Simulation summary

According to HSE06 on r2SCAN geometries (VASP), interstitial Ni at the extrinsic stacking fault on (111) in Si in Fd-3m (charge 0, relative to its lowest site in the bulk) (remark: not checked against measurements) has a segregation energy at a site with 6 silicon neighbours, 1.7 Å from the fault centre of -0.112 eV and a segregation energy at a site with 2 silicon neighbours, 3.1 Å from the fault centre of -0.268 eV.
At the HSE06+rVV10 on r2SCAN+rVV10 geometries level, one Re atom on free-standing monolayer 1H-MoS2 with two neighbouring empty S columns (remark: the same calculation in r2SCAN+rVV10 missed its lab check) shows an energy at the most stable site relative to an adatom on the pristine sheet of -4.56 eV and a saddle-point energy for permeation through the sheet, relative to an adatom on the pristine sheet of -2.69 eV.
At the detailed balance with unit sticking on r2SCAN+rVV10//rev-vdW-DF2 level, cyclo-C(CH2CH3)CH2CH2CH2CH2CH_ads at the Mo(321) surface (remark: the same calculation in rev-vdW-DF2 missed its lab check on binding energies) shows a log10(k_des/s⁻¹) at 200 °C of -5.9, a log10(k_des/s⁻¹) at 300 °C of -1.7 and a log10(k_des/s⁻¹) at 400 °C of 1.3.
At the r2SCAN-D4//ωB97X-D3(BJ) level, gas-phase negative ion formation via e⁻ + BBrI2 → BBrI + I⁻ (remark: not checked against measurements) shows a thermochemical threshold at 0 K of 0.22 eV.
At the LAK ΔSCF on r2SCAN geometries level, a Hf atom (bonded to 6 O at 2.00 to 2.25 Å; bonded to the added O; 2.9 Å into the amorphous HfO2 from the electrode's outer plane) at interstitial O (2.0 Å into the amorphous HfO2 from the electrode's outer plane) in a stack of amorphous HfO2 and amorphous SiO2 between TiN(001) electrodes with 1.7 more O per nm² (remark: atoms' shifts narrowly missed their lab check; one small model of the interface; includes a wider rearrangement of the stack; atoms move off their sites; without the defect, a final state screened by an electron from the metal, up to 1 eV under the poorly screened one; a final state screened by an electron from the metal, up to 1 eV under the poorly screened one; the frozen core made Hf's shifts 21% too large in test molecules) shows a Hf 4f CLS vs. the same atom with the defect absent of 0.15 eV.
At the DFT (r2SCAN) level, B at the Ru(0001)/TiN(111) coincidence interface with N-terminated TiN (most stable interstitial site, one solute atom per 1.01 nm², matched at 16:13 surface cells, rotated by 13.9°, TiN strained by 0.3% and 0.3%) (remark: not checked against measurements; an idealized interface, with no sites tried inside the TiN) shows a solute trapping energy relative to an interstitial site in bulk Ru, negative if trapped of -0.70 eV.
At the PBEsol on HSE06 geometries level, the O-O pair (O_C–O_C) in 4H-CSi in #186 (4H polytype, charge -1, spin 1/2, on the hexagonal site of C and the hexagonal site of C, about C1 symmetry, nucleus: Si with 3 C at 1.90 to 1.95 Å, 2.98 Å from the atom with the most spin) shows an atomic spin population (Voronoi partitioning) of 0.095 electrons.
According to ωB97M-V//ωB97X-D3(BJ), the gas-phase dissociation IrCp(NMe3)⁻ (rearranged) → Ir(NMe3) + Cp⁻ (remark: not checked against measurements) has a dissociation energy (T = 0 K) of 1.77 eV.
At the HSE06-D3(BJ)//r2SCAN+rVV10 level, the reaction HfH* + F* + SiH4(g) → HfH2* + SiH3F(g) at a top Hf atom (originally bonded to 6 F) on HfF4(100) slab (1.52 nm² cell) (remark: not checked against measurements) shows a reaction energy of ligand uptake of 0.94 eV.
At the r2SCAN ΔSCF on HSE06 geometries level, an O atom (bonded to 2 Si at 1.61 to 1.62 Å with an angle of 132°; 2.9 Å into the amorphous SiO2 from the Si/SiO2 interface at the channel's upper face) in a stack of HfO2/SiO2 doped with Al on (001)-oriented Si (remark: atoms' shifts narrowly missed their lab check; one small model of the interface) shows a shift in oxygen 1s binding energy from the average for atoms inside the amorphous SiO2 layer atop the channel of -0.05 eV.
At the HSE06-D3(BJ)//r2SCAN+rVV10 level, the reaction Mg(C5H5)2(g) → MgC5H5* + C5H5* (dissociative adsorption; MgC5H5 goes to the Ga atom and C5H5 to the N atom) at two top atoms that surface each other across a trough (bare Ga and bare N) on bare GaN(11-20) surface (1.14 nm² cell) (remark: not checked against measurements) shows an energy of adsorption before reaction, with negative values for bound states of -2.11 eV.
According to DFT (PBEsol), Al interstitial migration in low quartz (O2Si) (path: the lowest for long-range travel along one line, charge +3) (remark: a rival form or path lies close; not checked against measurements) has a migration volume (positive if pressure raises the barrier) of -4.5 Å³, a strain derivative of the migration barrier for biaxial strain in the (001) plane (tensile positive) of -13 meV/%, a minimum strain derivative of the migration barrier over orientations, uniaxial stress along [100] (tensile strain positive) of -16 meV/% and a (∂Em/∂ε)_max over orientations, uniaxial stress along [100], tension positive of 11 meV/%.
According to CCSD(T)//PBE0-D3(BJ), the gas-phase reaction ScCp3 + H2O → ScCp2(OH) + CpH (remark: not checked against measurements) has a 298 K reaction enthalpy of -34.2 kJ mol⁻¹.
At the BEEF-vdW on rescaled rev-vdW-DF2 geometries level, a substitutional Ga impurity at a lattice site 1.8 Å beneath the (100) surface of Cu (remark: the same calculation in rev-vdW-DF2 missed its lab check on pure metals) shows a substitution energy of Ga for Cu (Ga referenced to gas-phase GaH3 minus 3/2 H2, Cu to solid Cu) of -1.61 eV and a seg. energy (ref. like site at depth 5.4 Å, negative favors this site) of 0.11 eV.
According to RPBE-D3(0) on r2SCAN+rVV10 geometries, one N2 molecule on free-standing monolayer 1H-MoS2 with one S vacancy in the upper face (chemisorbed) (remark: one such state, which may not be the lowest) has a total magnetization of 2 Bohr magnetons.
According to DFT (r2SCAN), a Hf-site vacancy (V_Hf) in HfO2 in #29 (net spin 0 μB at charge 0 and 1 μB at charge -1) (remark: the same atoms are lower as another defect; a lower electronic state was found; the carrier changes its orbital on the way; one vibration describes it poorly; from an extrapolated curve; such barriers missed their lab check, and real ones can be far lower) has a classical thermal barrier for electron capture from the 1D configuration-coordinate model, starting charge state 0 of 0.00 eV.
According to DFT (r2SCAN), H interstitial in 2:3:1 (In:Ga:Zn) amorphous In-Ga-Zn oxide (charge -1, with H bonded to Ga at 1.53 Å, and 2.55 Å from the nearest O) (remark: a learned potential made the glass; this method's wavenumbers just missed their lab check) has a highest-frequency H vibrational mode (harmonic) of 2031 cm-1 and a q_Bader(H) of -0.36 e.
According to HSE06 on r2SCAN geometries, an O atom (bonded to 1 In, 1 Ga and 2 Zn at 1.93 to 2.22 Å) in amorphous 1:1:4 indium-gallium-zinc oxide (defect-free, quenched sample 3) (remark: such values missed their lab check; a learned potential made the glass) has a ¹⁷O quadrupolar coupling constant C_Q of -3.15 MHz.
At the transition-state theory on r2SCAN+rVV10 level, MoF6 adsorbed on a full inhibitor layer of acetic acid (bound by AcOH + NH2* → C2H3O2* + NH3; 4.3 per nm²) on amorphous Si3N4 with 4.3 NH2 and 4.3 NH per 100 Å² of surface (1.16 nm² cell, gas at 10 Pa) (remark: not checked against measurements; one patch of a glass that a learned potential made; the slab has a lower form; with estimated vibrations) shows a common logarithm of the fraction of sites occupied by the intact molecule at equilibrium at 400 °C, disregarding reactions of -7.8.
At the rev-vdW-DF2//r2SCAN+rVV10 level, CO adsorbed on hydroxylated β-Ga2O3(010) with 5.8 terminal OH and 5.8 bridging OH per nm² (coverage 0.73 per nm², intact) (remark: not checked against measurements) shows an electronic adsorption energy ΔE_ads, exothermic negative of -0.23 eV.
At the HSE06 on r2SCAN+rVV10 geometries level, Al,F-codoped monoclinic HfO2 (P21/c) with Al on 3.12% of cation sites and F on 1.56% of anion sites (stress-free, one quasi-random Hf31AlO63F cell) (remark: not checked against measurements) shows a top of the occupied states relative to that of the polar Pca2_1 phase, anion-aligned of 0.07 eV and a conduction band edge relative to that of the polar Pca21 phase, with levels aligned at the anions of -0.36 eV.
At the a collision-limit estimate on ωB97M(2)//PBE0-D3(BJ) level, the gas-phase reaction AlMeCl2(SMe2) → AlMeCl2 + Me2S (remark: not checked against measurements) shows an upper bound on log10(k∞/s⁻¹) at 200 °C of 6.9, an upper bound on log10(k∞/s⁻¹) at 300 °C of 8.8 and an upper bound on log10(k∞/s⁻¹) at 400 °C of 10.2.
At the rev-vdW-DF2 level, the loss of one O atom from adsorbed N2O to the Ni(111) surface, leaving N2* and O* shows a dTS(N-O), breaking bond of 1.41 angstrom, a magnitude of the imaginary vibrational wavenumber at the saddle point, slab kept rigid of 35 cm-1, a Q_ads^TS (Bader, net) of -1.12 e and a ZPE(TS) − ZPE(reactant state) of -0.02 eV.
At the ωB97M-V//ωB97X-D3(BJ) level, the gas-phase dissociation Hf(iPr)(OMe)3 → Hf(OMe)3 + iPr (remark: not checked against measurements) shows a dissociation energy at 0 K of 3.00 eV.
At the r2SCAN + spin-orbit coupling + Boltzmann transport with a constant mean free path level, Y3Cu4Si4 in Immm (r2SCAN structure, axes a < b < c) (remark: the same calculation in r2SCAN missed its lab check; so anisotropic that a polycrystal's value can lie far from the mean) shows a single-band carrier concentration at 295 K from the absolute value of the mean RH of 0.775 ×10²² cm⁻³ and a carrier Hall mobility normalised to a mean free path of 1 nm at 295 K of 2.67 cm²/Vs.
At the B3LYP-D4/C-PCM with no outer waters level, [ScF4(H2O)2]− in water (octahedral, singlet) shows a largest harmonic vibrational wave number ν̃ of 3840 cm-1.
At the r2SCAN+rVV10 level, polar orthorhombic (Pca21) ZrO2 with S on 6.25% of the anion sites (stress-free, Zr32O60S4 cell, single domain, axis 1 the long one and 3 along the polarization as counted from fluorite) (remark: not checked against measurements) shows an elastic stiffness coefficient c44 (Voigt notation) of 53 GPa, an elastic stiffness coefficient c55 (Voigt notation) of 88 GPa and an elastic stiffness coefficient c66 (Voigt notation) of 115 GPa.
According to r2SCAN+rVV10, a single W adatom on W(110) with In in a quarter of its top layer (remark: this method missed its lab check on metal adatoms; the adatom is metastable, as it's lower once it enters or rearranges the surface; the added element's arrangement is assumed) has an adatom adsorption energy, E_ads = E(slab+atom) − E(slab) − E(atom) of -6.405 eV.
According to a collision-limit estimate on r2SCAN-D4//PBE0-D3(BJ), the gas-phase reaction WOCl4(OMe2) → WOCl4 + Me2O (remark: not checked against measurements) has an upper bound on log10(k∞/s⁻¹) at 200 °C of 11.3 and an upper bound on log10(k∞/s⁻¹) at 300 °C of 12.4.
According to DFT (PBEsol), Ge-doped rutile TiO2 (1 Ge replacing Ti in 8 formula units) ((101) film clamped to the lattice of MoO2, space group P1, the ideal rutile cell's axes) (remark: the same calculation in PBEsol on the r2SCAN+rVV10 structure missed its lab check) has an electronic dielectric constant along a of 5.83, an ε∞ along b of 6.09 and an optical-frequency dielectric constant for E ∥ c of 7.79.
At the r2SCAN+rVV10 level, Ce-doped t-HfO2 (P42/nmc, 6.25% Ce on cation sites) (clamped to the polar phase's (111) plane at -1% biaxial strain, in its own lowest orientation, one quasi-random Hf30Ce2O64 cell) (remark: this method missed its lab check; the tetragonal cell is distorted, and is tetragonal only on average) shows a tr(ε^S)/3 (static, relative) of 20.6, a static relative permittivity perpendicular to the film plane, strain held fixed, 4-fold axis inclined about 55° to the normal of 14.7, a lowest principal static κ at fixed strain of 14.3, an intermediate principal low-frequency dielectric constant at constant strain, ionic plus electronic of 14.9 and a largest principal low-frequency dielectric constant, clamped (fixed strain) of 32.7.
At the PBE0-D3(BJ) level, gaseous SiCl2(NMe2)2 shows a permanent electric dipole moment of 2.61 D, a HOMO energy level of -6.85 eV, a calculated energy difference between the LUMO and the HOMO of 6.56 eV, an E_ZPE of 447.1 kJ mol⁻¹, a S°(298 K) of 466 J/(mol K) and a harmonic wavenumber of the most intense infrared absorption of 1033 cm-1.